DFT results

With RPBE, we obtain for the scheelite-type hafnium orthosilicate(001) surface (5.3 Å thick) (remark: doubtful: it includes the strain energy of another functional's geometry) a specific surface energy of 0.8 J/m2.